r2SCAN+D3(BJ) run on GaInSe2 (space group P3m1), two-dimensional crystal, 2-layer (remark: doubtful) finished: CBM depth below vacuum = 4.59 eV
LDA run on Zn2CaSb2 (space group P-3m1), (11-20)-oriented surface, 8.7 Å slab finished: CBM depth below vacuum = 3.52 eV
PBEsol run on CdPb4STe4 (space group R3m), (11-20)-oriented surface, 4.4 Å slab finished: CBM depth below vacuum = 3.68 eV
LDA run on TiSiC2 (space group P63mc), (11-20)-oriented surface, 8.1 Å slab finished: CBM depth below vacuum = 3.99 eV